{"formula": "GaAs", "case": "As_i, N↑ − N↓ equivalent to 0 μB at q = +1 and 1 μB at q = 0, higher-lying local minimum at q = 0", "xc": "HISS", "remark": "one vibration describes it poorly; such values missed their lab check", "Huang–Rhys factor on the q = +1 potential energy surface, starting from the q = 0 structure": 64, "effective mode energy in charge state +1, one-dimensional +1/0 configuration coordinate [meV]": 14, "effective mode energy in charge state 0, one-dimensional +1/0 configuration coordinate [meV]": 14, "spectral width of the emission at T = 0 K (h⁺ capture, initial q = 0) [eV]": 0.07}
{"formula": "alpha-quartz SiO2", "sg": "P3_221", "case": "(C_O + Cu_i) complex, N↑ − N↓ equivalent to 0 μB at q = +3 and 1 μB at q = +2, higher-lying local minimum at q = +2", "xc": "DD-r2SCAN", "remark": "the same atoms are lower as another defect; a lower electronic state was found; the pair isn't bound at some charges; an unsure charge correction; one vibration describes it poorly; such values missed their lab check", "Huang–Rhys factor on the q = +3 potential energy surface, starting from the q = +2 structure": 130, "effective mode energy in charge state +3, one-dimensional +3/+2 configuration coordinate [meV]": 12, "Huang–Rhys factor on the q = +2 potential energy surface, starting from the q = +3 structure": 91, "effective mode energy in charge state +2, one-dimensional +3/+2 configuration coordinate [meV]": 17, "photoluminescence linewidth at 0 K for recombination of a conduction-band electron with the defect in charge state +3 [eV]": 0.55, "spectral width of the emission at T = 0 K (h⁺ capture, initial q = +2) [eV]": 0.53}
{"formula": "corundum (Al2O3)", "case": "(Hf_Al + H_i) complex, N↑ − N↓ equivalent to 1 μB at q = -1 and 0 μB at q = -2, higher-lying local minimum at q = -1", "xc": "DD-r2SCAN", "remark": "one vibration describes it poorly; such values missed their lab check", "Huang–Rhys factor on the q = -1 potential energy surface, starting from the q = -2 structure": 41, "effective mode energy in charge state -1, one-dimensional -1/-2 configuration coordinate [meV]": 36, "Huang–Rhys factor on the q = -2 potential energy surface, starting from the q = -1 structure": 42, "effective mode energy in charge state -2, one-dimensional -1/-2 configuration coordinate [meV]": 51, "spectral width of the emission at T = 0 K (h⁺ capture, initial q = -2) [eV]": 0.63}